First-principles data

When substitutional Mg on the B site in h-BN [P6_3/mmc, #194] (at the measured lattice, charge -1, atom: B with 3 N at 1.38 to 1.48 Å, 2.5 Å from the defect) is calculated with PBEsol ΔSCF on r²SCAN geometries (remark: such values missed their lab check, which had only other elements), the B 1s core-electron binding energy shift (ΔCEBE) relative to the pristine lattice is -1.63 eV.